formula, space group, case, lab value, theory, surface energy σ [J/m^2]
KSbS2, #15, "(001) facet, 8.8 Å thick film", -, DFT (LDA), 0.28
In3PAsSb, Cm, "(010) surface, 8.7 Å film", -, DFT-r2SCAN, 0.52
anatase-type ZrO2, #141, "(110) facet, 4.2 Å thick film", ZrO2 (phase not stated): mean surface energy = 0.6 J/m², DFT-PBE, 1.70
L10 GaMn, #123, "(110) facet, 9.6 Å thick film", -, CHGNet 0.3.0 (machine-learned potential), 0.76